Relaxed structures from a DFT study of these cases:
- an O vacancy with added F near the interface of HfO2/SiO2 on Si(001) (model 2)
- an O vacancy near the interface of HfO2/SiO2 on Si(001) (model 2)

They can include metastable forms and reference structures, such as a clean host or a free molecule. Learned potentials proposed many of the starting structures, and made any amorphous part.

A periodic cell (FH4Hf33O129Si122, charge +1), relaxed in r2SCAN:
289
Lattice="10.8885 0 0 0 10.8885 0 -0.2638 -0.329 39.0348" pbc="T T T"
O 7.942 8.009 0.193
O 2.731 8.09 0.246
O 2.654 2.596 0.348
Si 9.015 9.199 0.544
Si 7.346 1.648 0.615
Si 1.644 6.909 0.568
Si 1.561 1.443 0.72
Si 8.961 3.462 0.7
Si 6.829 6.901 0.663
Si 3.834 9.212 0.72
Si 3.738 3.733 0.782
Si 10.768 8.041 1.714
Si 5.454 2.542 1.839
Si 10.756 2.554 1.94
Si 8.015 5.258 1.894
Si 2.658 10.747 2.025
Si 8.08 10.783 2.027
Si 2.607 5.334 2.052
Si 5.354 8.055 2.064
Si 9.447 6.662 3.182
Si 1.203 9.358 3.245
Si 4.077 1.226 3.296
Si 6.681 3.94 3.308
Si 1.19 3.965 3.326
Si 9.502 1.176 3.375
Si 4.006 6.654 3.387
Si 6.681 9.46 3.382
Si 2.646 2.597 4.617
Si 2.586 8.031 4.649
Si 8.095 8.028 4.61
Si 8.083 2.58 4.651
Si 5.348 5.275 4.713
Si 10.742 5.338 4.662
Si 10.825 10.701 4.71
Si 5.328 10.776 4.751
Si 1.308 1.217 6.006
Si 6.722 1.248 6.048
Si 9.409 3.958 6.033
Si 1.244 6.669 6.02
Si 6.727 6.673 6.005
Si 3.937 9.385 6.044
Si 9.426 9.366 6.04
Si 3.971 3.934 6.053
Si 5.361 2.594 7.41
Si 10.816 2.586 7.35
Si 2.604 5.312 7.386
Si 8.052 5.319 7.397
Si 5.33 8.013 7.368
Si 10.789 8.015 7.396
Si 2.613 10.755 7.417
Si 8.062 10.75 7.388
Si 4.003 1.218 8.747
Si 9.434 1.246 8.718
Si 6.686 9.378 8.731
Si 1.27 3.938 8.75
Si 6.702 3.975 8.784
Si 3.963 6.666 8.76
Si 9.421 6.668 8.752
Si 1.238 9.383 8.767
Si 2.664 2.587 10.101
Si 8.119 2.629 10.113
Si 5.303 5.303 10.145
Si 10.772 5.295 10.091
Si 2.612 8.037 10.137
Si 8.052 8.029 10.099
Si 5.34 10.735 10.099
Si 10.729 10.74 10.088
Si 1.257 1.2 11.359
Si 6.736 1.232 11.388
Si 9.482 3.978 11.542
Si 1.203 6.653 11.457
Si 6.685 6.684 11.462
Si 3.988 9.4 11.499
Si 9.338 9.426 11.495
Si 3.993 3.916 11.551
Si 0.026 2.547 12.793
Si 5.466 2.517 12.845
Si 2.559 5.313 12.835
Si 10.72 8.042 12.804
Si 2.555 10.776 12.778
Si 7.981 -0.066 12.867
Si 8.004 5.318 12.87
Si 5.385 8.059 12.858
Si 3.951 1.224 14.125
Si 9.491 1.254 14.124
Si 4.009 6.636 14.107
Si 1.226 9.369 14.138
Si 9.091 6.969 14.15
Si 1.401 3.794 14.274
Si 6.804 3.876 14.321
Si 6.541 9.565 14.311
F 9.999 5.954 15.283
Si 3.44 3.095 15.45
Si 4.973 4.921 15.362
Si 2.708 8.059 15.399
Si 10.62 10.587 15.454
Si 8.576 2.811 15.622
Si 4.729 10.476 15.619
Si 10.552 4.319 15.73
Si 8.16 8.614 15.671
O 3.723 9.221 16.01
O 9.455 9.554 16.005
O 1.884 7.092 16.447
H 0.379 0.322 16.641
H 5.22 5.29 16.784
O 4.995 0.349 17.036
O 8.24 2.043 17.026
O 3.823 2.702 17.014
O 0.322 4.872 17.089
O 7.498 8.356 17.148
Si 1.127 6.206 17.578
Si 4.666 1.67 17.942
O 0.011 7.167 18.224
O 7.617 -0.152 18.444
Si 7.674 1.488 18.461
O 6.135 2.068 18.537
O 2.234 5.552 18.55
Si 7.597 9.119 18.598
O 3.89 7.472 19.065
O 3.631 1.519 19.197
O 8.953 8.613 19.319
O 4.202 9.993 19.43
O 6.354 8.557 19.5
O 8.661 2.026 19.614
Si 10.356 7.842 19.596
Si 3.121 6.198 19.729
Si 4.776 8.56 19.888
O 0.613 8.729 20.239
Si 3.65 0.341 20.284
O 4.263 5.221 20.268
O 10.473 3.829 20.581
O 9.943 6.593 20.603
O 6.854 5.8 20.827
Si 9.671 2.422 20.863
O 2.042 6.554 20.91
O 2.228 -0.116 20.955
O -0.132 1.178 21.035
Si 5.473 5.135 21.336
O 4.282 8.365 21.434
O 4.58 0.698 21.537
O 5.594 3.578 21.708
Hf 1.952 8.505 21.736
O 6.99 10.474 21.712
Hf 8.301 6.693 21.815
Hf 0.288 5.242 21.866
Si 1.036 0.551 21.954
O 8.786 2.472 22.224
O 9.136 8.651 22.207
Si 5.718 0.228 22.542
O 6.862 7.983 22.685
Si 7.748 9.383 22.661
O 0.68 10.008 22.685
O 5.124 5.785 22.835
O 9.276 5.434 22.908
O 1.707 1.559 22.973
O 0.057 3.671 23.049
O 0.59 7.37 22.979
O 2.072 5.037 23.146
O 6.136 1.497 23.469
O 2.945 8.204 23.531
Hf 5.451 3.509 23.651
Hf 4.952 7.733 23.658
O 5.434 9.995 23.71
Hf 9.177 3.354 23.963
O 8.223 10.11 24.028
Hf 1.672 3.198 24.146
Hf 10.383 8.896 24.071
O 3.719 2.778 24.326
O 7.243 4 24.292
Hf 1.98 6.583 24.492
O 8.965 7.748 24.994
Hf 6.745 0.38 25.238
O -0.08 2.431 25.232
O 3.839 6.555 25.194
O 8.308 1.871 25.287
O 0.659 5.237 25.344
O 6.175 7.504 25.316
O 0.125 10.282 25.434
O 0.678 7.848 25.63
O 5.243 4.343 25.87
O 9.128 4.491 25.948
O 5.869 1.932 26.142
Hf 9.992 6.354 26.135
O 2.096 3.378 26.16
Hf 9.846 0.846 26.301
Hf 3.946 2.679 26.442
Hf 7.204 3.593 26.413
Hf 7.493 8.545 26.51
O 5.763 10.017 26.458
O 8.263 10.463 26.531
Hf 5.184 6.254 26.772
Hf 0.265 3.726 27.044
O 3.335 0.883 27.196
Hf 1.259 9.47 27.188
O 3.129 8.717 27.293
O 6.872 5.228 27.541
O 8.968 7.534 27.507
O 9.756 2.344 27.693
O 0.076 0.064 27.903
O -0.117 5.577 27.873
O 6.239 7.752 27.884
O 3.834 6.098 28.248
Hf 4.546 10.06 28.151
O 7.263 2.785 28.312
O 3.886 3.373 28.346
O 1.146 2.696 28.527
O 0.772 8.066 28.509
O 6.487 10.061 29.108
Hf 2.854 1.714 29.159
Hf 2.747 7.607 29.248
O 2.375 10.224 29.177
Hf 9.944 7.126 29.313
O 4.661 0.82 29.378
Hf 10.499 1.384 29.457
Hf 7.188 4.48 29.536
O 8.625 0.719 29.617
Hf 6.63 1.256 29.57
O 8.906 5.424 29.741
O 4.433 8.566 29.68
Hf 6.382 8.07 29.948
Hf 4.123 4.656 30.011
O 5.92 5.98 30.004
O 8.525 8.37 30.111
O 5.687 3.155 30.275
O 1.443 1.236 30.521
O 2.709 5.953 30.513
O 2.922 3.163 30.825
O 10.503 10.415 30.793
O 10.481 2.847 31.043
O -0.148 6.446 31.017
O 1.877 8.206 31.05
Hf 1.634 10.175 31.183
Hf 8.526 10.279 31.237
O 7.865 3.807 31.385
O 7.049 1.093 31.506
Hf 9.713 4.719 31.58
O 6.761 9.208 31.688
Hf 1.377 2.703 32.03
O 3.384 10.412 32.048
O 4.945 4.689 32.15
Hf 1.574 6.524 32.247
Hf 6.173 2.843 32.332
O 0.823 4.579 32.486
O 5.435 7.377 32.544
O 1.118 0.712 32.916
O 4.751 1.576 32.932
Si 4.768 5.983 33.14
Si 6.188 8.709 33.13
O 8.865 10.329 33.211
Si 4.199 0.116 33.3
O 9.02 5.402 33.284
O 3.21 6.261 33.352
O 0.602 7.62 33.579
O 5.269 9.869 33.773
O 6.614 3.333 34.185
O 7.413 8.413 34.158
Si 1.665 0.905 34.428
O 1.594 2.606 34.379
O 5.634 5.769 34.479
O 3.15 0.327 34.564
Si 8.557 9.527 34.582
Si 9.262 5.162 34.85
O 10.202 3.822 34.996
Si 0.056 7.659 35.082
Si 6.429 4.556 35.199
O 9.922 8.911 35.223
Si 0.814 3.571 35.516
O 10.07 6.371 35.522
O 0.746 0.398 35.643
O 1.653 4.907 35.744
O 7.9 5.007 35.698
O 7.904 10.398 35.807
O 1.354 7.562 36.094
O 5.511 4.267 36.501
Si 1.945 6.18 36.721
O 0.742 2.675 36.862
O 3.561 6.196 36.917
Si 0.225 1.141 36.994
O 9.512 1.105 37.096
Si 8.343 -0.007 37.278
Si 4.694 5.197 37.529
O 7.11 0.688 38.103
O 1.161 5.892 38.135
O 8.984 9.665 38.169
O 0.842 0.465 38.323
H 9.078 3.528 38.353
O 5.755 6.077 38.38
O 3.935 4.133 38.46
H 4.202 9.481 38.551

A periodic cell (FH4Hf33O129Si122, charge +1), relaxed in r2SCAN:
289
Lattice="10.8885 0 0 0 10.8885 0 -0.2638 -0.329 39.0348" pbc="T T T"
O 7.94 7.98 0.199
O 2.728 8.064 0.256
O 2.656 2.57 0.354
Si 9.012 9.172 0.542
Si 7.344 1.621 0.618
Si 1.64 6.884 0.57
Si 1.563 1.415 0.715
Si 8.96 3.435 0.701
Si 6.826 6.873 0.664
Si 3.834 9.185 0.721
Si 3.738 3.709 0.78
Si 10.764 8.012 1.722
Si 5.452 2.514 1.845
Si 10.756 2.525 1.942
Si 8.014 5.229 1.899
Si 2.658 10.72 2.026
Si 8.078 10.753 2.031
Si 2.603 5.306 2.054
Si 5.353 8.027 2.071
Si 9.447 6.629 3.188
Si 1.202 9.331 3.246
Si 4.076 1.196 3.3
Si 1.191 3.934 3.327
Si 6.68 3.91 3.312
Si 9.501 1.146 3.376
Si 4.004 6.624 3.388
Si 6.684 9.427 3.386
Si 2.644 2.565 4.626
Si 8.094 7.991 4.621
Si 8.08 2.547 4.658
Si 5.345 5.244 4.718
Si 10.743 5.302 4.674
Si 2.583 8.002 4.654
Si 10.823 10.669 4.714
Si 5.33 10.745 4.757
Si 1.304 1.183 6.01
Si 9.411 3.918 6.04
Si 1.246 6.639 6.026
Si 6.724 6.634 6.012
Si 3.941 9.35 6.046
Si 9.427 9.331 6.044
Si 6.721 1.216 6.056
Si 3.968 3.905 6.057
Si 10.812 2.542 7.368
Si 5.355 2.565 7.419
Si 2.607 5.286 7.397
Si 8.051 5.277 7.405
Si 5.329 7.975 7.378
Si 10.785 7.981 7.41
Si 2.611 10.718 7.419
Si 8.063 10.713 7.395
Si 3.992 1.184 8.747
Si 9.435 1.191 8.738
Si 6.69 9.338 8.733
Si 1.261 3.916 8.75
Si 6.702 3.933 8.794
Si 3.97 6.63 8.778
Si 9.418 6.626 8.757
Si 1.247 9.344 8.775
Si 2.648 2.565 10.099
Si 8.12 2.579 10.127
Si 10.765 5.261 10.109
Si 8.045 7.984 10.111
Si 5.337 10.701 10.09
Si 10.73 10.679 10.125
Si 5.321 5.271 10.166
Si 2.612 8 10.16
Si 1.248 1.174 11.366
Si 6.744 1.166 11.388
Si 4.001 3.874 11.54
Si 1.204 6.615 11.475
Si 6.705 6.64 11.496
Si 9.386 9.307 11.526
Si 3.998 9.376 11.5
Si 9.448 3.95 11.552
Si 0.007 2.544 12.829
Si 5.459 2.461 12.829
Si 2.547 5.248 12.829
Si 2.572 10.777 12.773
Si 8.04 5.312 12.922
Si 10.708 7.914 12.913
Si 5.394 8.038 12.866
Si 7.975 10.722 12.867
Si 9.544 1.094 14.016
Si 3.957 1.214 14.132
Si 3.973 6.626 14.066
Si 1.224 9.379 14.09
Si 1.322 3.835 14.323
Si 6.785 3.827 14.262
Si 9.338 6.62 14.429
Si 6.627 9.439 14.36
Si 4.943 4.904 15.299
Si 3.39 3.102 15.442
Si 2.741 8.123 15.389
Si 10.394 4.754 15.511
Si 10.604 10.549 15.5
Si 4.823 10.478 15.601
Si 8.263 8.418 15.721
O 3.795 9.24 15.972
O 9.515 9.441 16.008
Si 8.374 3.464 16.098
O 1.936 7.272 16.507
H 0.369 0.292 16.673
H 5.219 5.263 16.716
O 0.239 5.181 16.906
O 5.04 0.359 17.021
O 8.337 2.072 16.973
O 3.847 2.705 16.986
F 7.836 4.592 17.12
O 7.547 8.322 17.194
Si 1.091 6.373 17.556
Si 4.71 1.691 17.913
O 0.013 7.361 18.226
O 7.656 -0.122 18.382
Si 7.727 1.519 18.412
O 6.188 2.106 18.471
O 2.142 5.624 18.534
Si 7.599 9.154 18.603
O 3.897 7.466 19.049
O 3.689 1.55 19.18
O 8.918 8.674 19.409
O 4.126 9.995 19.393
O 6.324 8.636 19.486
O 8.687 2.046 19.592
Si 10.348 7.932 19.63
Si 3.081 6.218 19.705
Si 4.747 8.585 19.864
Si 3.653 0.367 20.26
O 4.2 5.214 20.256
O 0.595 8.811 20.298
O 10.485 3.854 20.582
O 9.958 6.632 20.582
O 6.803 5.841 20.791
Si 9.679 2.447 20.852
O 2.027 6.603 20.903
O 2.234 -0.056 20.957
O -0.132 1.201 21.04
Si 5.433 5.156 21.305
O 4.263 8.401 21.416
O 4.611 0.695 21.5
O 5.58 3.603 21.687
Hf 1.968 8.542 21.746
O 7.019 10.5 21.715
Hf 8.281 6.721 21.753
Hf 0.278 5.283 21.856
Si 1.04 0.587 21.96
O 8.785 2.501 22.209
O 9.144 8.662 22.227
Si 5.734 0.247 22.527
O 6.859 8.001 22.665
Si 7.754 9.398 22.667
O 0.701 10.049 22.709
O 5.101 5.805 22.813
O 9.241 5.471 22.864
O 1.698 1.611 22.973
O 0.597 7.399 22.988
O 0.039 3.73 23.065
O 2.067 5.072 23.139
O 6.126 1.522 23.46
O 2.955 8.232 23.542
Hf 5.441 3.539 23.63
Hf 4.957 7.749 23.651
O 5.443 10.015 23.697
Hf 9.159 3.376 23.952
O 8.215 10.118 24.042
Hf 1.66 3.24 24.147
Hf 10.388 8.914 24.067
O 3.714 2.818 24.321
O 7.229 4.023 24.286
Hf 1.983 6.608 24.493
O 8.97 7.771 25.005
Hf 6.735 0.398 25.231
O -0.09 2.455 25.228
O 3.845 6.567 25.188
O 8.3 1.891 25.278
O 6.178 7.521 25.306
O 0.668 5.258 25.352
O 0.12 10.3 25.439
O 0.68 7.868 25.636
O 5.241 4.361 25.873
O 9.123 4.515 25.937
O 5.864 1.946 26.146
Hf 9.993 6.374 26.137
O 2.089 3.387 26.163
Hf 9.839 0.866 26.295
Hf 3.943 2.699 26.433
Hf 7.198 3.609 26.407
O 5.756 10.031 26.45
Hf 7.501 8.566 26.498
O 8.254 10.489 26.536
Hf 5.185 6.272 26.767
Hf 0.259 3.741 27.042
O 3.332 0.901 27.194
Hf 1.253 9.484 27.184
O 3.125 8.732 27.288
O 6.872 5.243 27.54
O 8.966 7.551 27.51
O 9.749 2.36 27.691
O 0.072 0.081 27.901
O -0.125 5.59 27.878
O 6.242 7.769 27.873
Hf 4.542 10.077 28.141
O 3.834 6.117 28.245
O 7.259 2.8 28.309
O 3.881 3.391 28.342
O 1.139 2.714 28.528
O 0.769 8.079 28.509
O 6.485 10.077 29.101
Hf 2.851 1.732 29.151
Hf 2.746 7.624 29.245
O 2.371 10.231 29.174
Hf 9.944 7.137 29.312
O 4.656 0.834 29.375
Hf 10.495 1.397 29.452
Hf 7.185 4.494 29.531
O 8.622 0.733 29.62
Hf 6.626 1.269 29.564
O 8.901 5.438 29.745
O 4.433 8.582 29.673
Hf 6.383 8.085 29.93
Hf 4.121 4.672 30.005
O 5.918 5.996 30.002
O 8.526 8.387 30.108
O 5.683 3.169 30.271
O 1.441 1.249 30.515
O 2.707 5.967 30.51
O 2.918 3.179 30.821
O 10.501 10.426 30.792
O 10.479 2.858 31.043
O -0.154 6.456 31.021
O 1.874 8.216 31.052
Hf 1.633 10.186 31.174
Hf 8.523 10.288 31.231
O 7.861 3.816 31.383
O 7.038 1.101 31.503
Hf 9.708 4.727 31.579
O 6.757 9.209 31.683
Hf 1.375 2.713 32.024
O 3.382 10.422 32.044
O 4.943 4.7 32.148
Hf 1.572 6.531 32.242
Hf 6.167 2.852 32.324
O 0.819 4.586 32.487
O 5.418 7.387 32.559
O 1.115 0.719 32.91
O 4.74 1.592 32.933
Si 4.759 5.988 33.145
Si 6.181 8.717 33.126
O 8.864 10.33 33.21
Si 4.196 0.127 33.295
O 9.016 5.401 33.29
O 3.2 6.257 33.36
O 0.6 7.617 33.586
O 5.272 9.886 33.77
O 6.617 3.335 34.18
O 7.407 8.415 34.155
Si 1.661 0.905 34.42
O 1.587 2.605 34.381
O 5.623 5.768 34.485
O 3.145 0.329 34.561
Si 8.555 9.523 34.576
Si 9.255 5.159 34.854
O 10.192 3.817 35.008
Si 0.052 7.653 35.086
Si 6.424 4.554 35.194
O 9.916 8.904 35.226
Si 0.805 3.563 35.518
O 10.067 6.365 35.53
O 0.739 0.392 35.635
O 1.647 4.896 35.749
O 7.892 5.008 35.703
O 7.902 10.391 35.807
O 1.348 7.554 36.104
O 5.506 4.253 36.497
Si 1.937 6.169 36.722
O 0.736 2.663 36.865
O 3.554 6.181 36.929
Si 0.225 1.127 36.989
O 9.513 1.085 37.111
Si 8.343 -0.027 37.278
Si 4.688 5.178 37.526
O 7.109 0.662 38.109
O 1.153 5.874 38.137
O 8.98 9.64 38.17
O 0.848 0.445 38.315
H 9.075 3.503 38.356
O 5.75 6.053 38.384
O 3.936 4.108 38.46
H 4.203 9.45 38.551

A periodic cell (FH4Hf33O129Si122, charge +1), relaxed in HSE06:
289
Lattice="10.8885 0 0 0 10.8885 0 -0.2638 -0.329 39.0348" pbc="T T T"
O 7.961 7.98 0.223
O 2.737 8.076 0.294
O 2.676 2.58 0.382
Si 1.652 6.898 0.611
Si 9.025 9.175 0.569
Si 1.583 1.428 0.739
Si 7.363 1.629 0.653
Si 8.975 3.438 0.74
Si 6.841 6.881 0.682
Si 3.756 3.716 0.812
Si 3.846 9.194 0.75
Si 10.778 8.025 1.747
Si 5.472 2.523 1.865
Si 8.027 5.24 1.918
Si 10.777 2.532 1.965
Si 2.674 10.732 2.047
Si 2.623 5.315 2.079
Si 5.372 8.035 2.086
Si 8.098 10.758 2.053
Si 9.464 6.639 3.204
Si 4.098 1.207 3.316
Si 1.21 3.943 3.347
Si 6.699 3.918 3.329
Si 1.221 9.341 3.266
Si 9.525 1.149 3.393
Si 4.027 6.632 3.408
Si 6.701 9.435 3.404
Si 2.668 2.577 4.632
Si 8.116 8.004 4.627
Si 8.102 2.554 4.66
Si 5.368 5.253 4.73
Si 10.764 5.315 4.679
Si 2.607 8.012 4.661
Si 10.846 10.678 4.729
Si 5.35 10.755 4.764
Si 1.333 1.194 6.015
Si 9.432 3.928 6.036
Si 6.752 6.646 6.016
Si 1.268 6.65 6.031
Si 6.746 1.224 6.06
Si 3.991 3.913 6.065
Si 9.45 9.339 6.053
Si 3.963 9.362 6.05
Si 5.382 2.572 7.415
Si 10.834 2.556 7.353
Si 2.63 5.296 7.394
Si 8.083 5.289 7.395
Si 5.358 7.99 7.368
Si 10.814 7.992 7.409
Si 2.639 10.731 7.418
Si 8.086 10.722 7.394
Si 4.024 1.193 8.746
Si 9.464 1.207 8.725
Si 1.281 3.92 8.737
Si 6.717 9.344 8.734
Si 6.735 3.947 8.777
Si 3.998 6.65 8.761
Si 9.444 6.636 8.754
Si 1.273 9.362 8.77
Si 2.669 2.572 10.074
Si 8.142 2.592 10.103
Si 5.359 5.295 10.128
Si 10.794 5.268 10.094
Si 2.648 8.02 10.137
Si 8.08 7.992 10.105
Si 5.368 10.704 10.087
Si 10.761 10.701 10.098
Si 1.273 1.193 11.355
Si 6.773 1.181 11.375
Si 1.239 6.631 11.443
Si 4.026 3.904 11.476
Si 9.481 3.951 11.532
Si 6.728 6.653 11.489
Si 9.401 9.349 11.5
Si 4.026 9.384 11.5
Si 2.591 -0.106 12.751
Si 0.022 2.538 12.786
Si 5.448 2.49 12.753
Si 2.622 5.289 12.772
Si 10.758 7.962 12.839
Si 8.029 10.746 12.831
Si 8.064 5.299 12.896
Si 5.422 8.043 12.866
Si 3.975 1.25 14.087
Si 9.524 1.172 14.095
Si 4.006 6.638 14.098
Si 1.271 9.372 14.087
Si 1.415 3.831 14.202
Si 6.713 3.852 14.215
Si 9.318 6.731 14.324
Si 6.658 9.49 14.317
Si 4.955 4.913 15.329
Si 10.662 5.064 15.273
Si 3.414 3.113 15.429
Si 2.796 8.172 15.374
Si 10.668 10.537 15.446
Si 8.281 2.568 15.478
Si 4.864 10.538 15.549
Si 8.271 8.489 15.7
F 9.449 3.872 15.863
O 3.86 9.294 15.911
O 9.536 9.476 15.993
H 0.413 0.293 16.627
O 2.025 7.452 16.608
O 0.398 5.338 16.714
H 5.28 5.251 16.741
O 5.057 0.413 16.978
O 8.093 1.963 16.952
O 3.801 2.713 16.991
O 7.556 8.337 17.169
Si 1.164 6.475 17.549
Si 4.65 1.686 17.916
O -0.011 7.326 18.23
Si 7.619 1.474 18.457
O 2.137 5.628 18.52
O 7.576 10.73 18.457
O 6.098 2.082 18.568
Si 7.568 9.116 18.609
O 3.883 7.432 19.049
O 3.6 1.5 19.151
O 8.89 8.634 19.402
O 4.123 9.969 19.368
O 8.66 2.038 19.545
O 6.298 8.565 19.472
Si 10.32 7.9 19.631
Si 3.07 6.191 19.711
Si 4.722 8.557 19.854
Si 3.617 0.325 20.239
O 4.184 5.184 20.254
O 0.565 8.774 20.294
O 10.458 3.822 20.563
O 9.923 6.604 20.581
Si 9.652 2.42 20.827
O 6.782 5.795 20.797
O 2.205 -0.105 20.943
O 2.007 6.571 20.896
O 10.729 1.171 21.012
Si 5.409 5.123 21.313
O 4.218 8.387 21.397
O 4.58 0.659 21.471
O 5.547 3.572 21.692
Hf 1.942 8.511 21.739
O 6.978 10.457 21.724
Hf 8.251 6.689 21.757
Si 1.008 0.553 21.936
Hf 0.246 5.245 21.852
O 8.76 2.467 22.18
O 9.092 8.636 22.244
Si 5.683 0.201 22.518
O 6.815 7.954 22.66
Si 7.694 9.354 22.684
O 0.668 10.021 22.694
O 9.222 5.436 22.848
O 5.071 5.775 22.811
O 1.67 1.577 22.944
O 0.007 3.686 23.05
O 0.57 7.367 22.98
O 2.02 5.034 23.136
O 6.071 1.475 23.45
O 2.921 8.186 23.526
Hf 5.415 3.503 23.633
Hf 4.922 7.722 23.66
O 5.382 9.967 23.674
Hf 9.129 3.334 23.938
Hf 1.622 3.196 24.136
Hf 10.368 8.873 24.059
O 8.123 10.059 24.071
O 3.679 2.809 24.324
O 7.206 3.984 24.273
Hf 1.955 6.572 24.487
O 8.948 7.733 24.988
Hf 6.699 0.39 25.232
O -0.121 2.421 25.218
O 3.814 6.559 25.196
O 8.277 1.861 25.271
O 6.144 7.513 25.305
O 0.641 5.228 25.355
O 0.071 10.255 25.44
O 0.649 7.829 25.615
O 5.222 4.373 25.861
O 9.094 4.485 25.913
O 5.829 1.97 26.099
Hf 9.969 6.343 26.135
O 2.053 3.353 26.151
Hf 9.816 0.838 26.303
Hf 3.927 2.743 26.43
Hf 7.175 3.603 26.401
Hf 7.501 8.558 26.466
O 5.724 10.044 26.453
O 8.224 10.483 26.54
Hf 5.166 6.286 26.782
Hf 0.229 3.711 27.036
O 3.101 8.786 27.242
Hf 1.207 9.43 27.193
O 3.353 0.973 27.27
O 6.843 5.228 27.539
O 8.966 7.551 27.492
O 9.739 2.329 27.692
O 0.069 0.064 27.897
O -0.189 5.542 27.868
O 6.268 7.768 27.853
Hf 4.497 10.117 28.144
O 7.223 2.788 28.301
O 3.881 3.494 28.335
O 3.828 6.195 28.271
O 1.12 2.718 28.538
O 0.745 7.997 28.483
O 6.467 10.112 29.085
Hf 2.9 1.887 29.186
O 2.314 10.033 29.206
Hf 9.921 7.11 29.313
Hf 2.72 7.715 29.291
O 4.612 0.829 29.44
Hf 10.514 1.379 29.463
Hf 7.169 4.483 29.53
Hf 6.607 1.266 29.585
O 8.616 0.763 29.659
O 4.46 8.61 29.654
O 8.876 5.431 29.764
Hf 6.406 8.125 29.893
Hf 4.134 4.779 30.028
O 5.938 6.023 30
O 8.544 8.417 30.09
O 5.656 3.193 30.274
O 1.508 1.247 30.502
O 2.721 6.043 30.544
O 2.902 3.27 30.82
O 10.502 10.484 30.818
O -0.165 6.425 31.018
O 10.498 2.841 31.05
O 1.807 8.224 31.105
Hf 1.631 10.193 31.204
Hf 8.524 10.312 31.265
O 7.85 3.791 31.373
O 7.009 1.1 31.521
Hf 9.698 4.704 31.589
O 6.78 9.181 31.689
Hf 1.384 2.723 32.033
O 4.953 4.75 32.149
O 3.372 10.386 32.087
Hf 6.142 2.87 32.328
Hf 1.548 6.525 32.272
O 0.8 4.576 32.498
O 5.369 7.431 32.633
O 1.139 0.753 32.929
O 4.681 1.622 32.885
Si 6.18 8.743 33.144
Si 4.742 6.011 33.18
O 8.858 10.339 33.237
Si 4.192 0.151 33.298
O 9.011 5.359 33.303
O 3.177 6.232 33.382
O 0.577 7.592 33.619
O 5.313 9.956 33.762
O 6.562 3.324 34.193
O 7.397 8.438 34.177
Si 1.679 0.933 34.445
O 1.594 2.626 34.407
O 5.612 5.762 34.507
O 3.165 0.362 34.578
Si 8.548 9.534 34.606
Si 9.245 5.14 34.871
O 10.196 3.815 35.035
Si 0.03 7.641 35.116
Si 6.4 4.542 35.214
O 9.908 8.902 35.239
O 10.029 6.362 35.545
Si 0.807 3.569 35.551
O 0.764 0.404 35.653
O 7.878 4.971 35.704
O 1.635 4.904 35.791
O 7.908 10.398 35.84
O 1.322 7.545 36.132
O 5.491 4.261 36.52
Si 1.93 6.175 36.765
O 0.741 2.664 36.888
Si 0.242 1.126 37.014
O 3.547 6.185 36.961
O 9.534 1.074 37.127
Si 8.355 -0.023 37.311
Si 4.69 5.191 37.558
O 7.131 0.676 38.142
O 1.154 5.891 38.179
O 8.988 9.643 38.196
O 0.871 0.457 38.338
H 9.085 3.498 38.392
O 5.761 6.066 38.401
O 3.954 4.124 38.499
H 4.207 9.457 38.575
